rev-vdW-DF2 gives cyclic C(C(CH2)2)CH(O)CHC(CH)CHCH adsorbed on Ru(0001) a Bader net charge Q_ads of -1.38 e, a ΔΦ_ads at an area of 1.59 nm² per adsorbate of -0.67 eV and an ω_max of the adsorbate (harmonic) of 3086 cm⁻¹.

rev-vdW-DF2 gives adsorbed Al(CH2CHCH2)I on Al/Co-terminated CoAl(110) a Bader net charge Q_ads of 0.07 e, a ΔΦ_ads at an area of 0.91 nm² per adsorbate of -0.70 eV and an ω_max of the adsorbate (harmonic) of 2997 cm⁻¹.

rev-vdW-DF2 predicts that SiF4 on Si-precovered Mo(110) (14.3 Si/nm²) (A = 1.12 nm²) has a Bader net charge Q_ads of -0.05 e, a change in work function due to adsorption of 0.02 eV and an ω_max of the adsorbate (harmonic) of 979 cm⁻¹.

rev-vdW-DF2 gives CCH2CH2C adsorbed on Ir(211) precovered with 3.7 O per nm² (1.09 nm² cell) a Bader net charge Q_ads of -0.36 e, a change in work function due to adsorption of -0.57 eV and an ω_max of the adsorbate (harmonic) of 2992 cm⁻¹.

r2SCAN+rVV10 gives SiMe3(NHSiMe3) adsorbed on α-cristobalite SiO2(101) with 2.4 OSiMe3 and 2.4 OH per nm² (coverage 0.61 per nm², intact) (remark: one of several forms of this termination) a sum of the net atomic Bader charges over the adsorbate of 0.00 e and a vacuum level shift ΔE_vac due to adsorption of 0.07 eV.

r2SCAN+rVV10 gives Hf(NEtMe)4 adsorbed on bare monoclinic HfO2(-111) (not dissociated, surface concentration 0.76E14 cm-2) a sum of the net atomic Bader charges over the adsorbate of 0.09 e and a vacuum level shift ΔE_vac due to adsorption of -0.63 eV.

r2SCAN+rVV10 gives acetone adsorbed on bare NiAl(110) (not dissociated, surface concentration 1.08E14 cm-2) a sum of the net atomic Bader charges over the adsorbate of -1.15 e and an adsorbate-induced work function change of -0.57 eV.

rev-vdW-DF2 predicts that SiH2_ads on cobalt (0001) has a Bader net charge Q_ads of 0.21 e, a ΔΦ_ads at an area of 0.85 nm² per adsorbate of -0.28 eV and an ω_max of the adsorbate (harmonic) of 2123 cm⁻¹.

rev-vdW-DF2 predicts that NiSi(111) slab with Ni/Si termination carrying adsorbed Ni(CH3N(CH3)CH2C(CH3)O) has a Bader net charge Q_ads of -1.54 e, a ΔΦ_ads at an area of 1.16 nm² per adsorbate of -0.99 eV and an ω_max of the adsorbate (harmonic) of 3087 cm⁻¹.

rev-vdW-DF2 predicts that Ti(N(CH3)2)2(NH3) adsorbed on N/Ti-terminated TiN(100) has a Bader net charge Q_ads of 0.03 e, a ΔΦ_ads at an area of 1.07 nm² per adsorbate of -0.89 eV and an ω_max of the adsorbate (harmonic) of 3456 cm⁻¹.

r2SCAN+rVV10 gives SiH3(NMe2) adsorbed on fluorinated monoclinic ZrO2(-111), with 18.0 F per nm² (not dissociated, surface concentration 0.75E14 cm-2) (remark: the surface is metastable, as it has a lower form; a bond of the surface opens) a sum of the net atomic Bader charges over the adsorbate of 0.20 e and a vacuum level shift ΔE_vac due to adsorption of -1.09 eV.

r2SCAN+rVV10 predicts that PEt3 adsorbed on bare Cu(111) (not dissociated, surface concentration 0.67E14 cm-2) has a sum of the net atomic Bader charges over the adsorbate of 0.21 e and an adsorbate-induced work function change of -1.10 eV.

r2SCAN+rVV10 gives clean GaAs(110) with adsorbed HBr (not dissociated, surface concentration 0.74E14 cm-2) (remark: at best metastable, as a reacted form is lower in r2SCAN+rVV10) a sum of the net atomic Bader charges over the adsorbate of 0.03 e and a vacuum level shift ΔE_vac due to adsorption of -0.32 eV.

r2SCAN+rVV10 predicts that HNEt2 adsorbed on bare α-Al2O3(0001) (not dissociated, surface concentration 0.73E14 cm-2) has a sum of the net atomic Bader charges over the adsorbate of 0.02 e and a vacuum level shift ΔE_vac due to adsorption of -0.69 eV.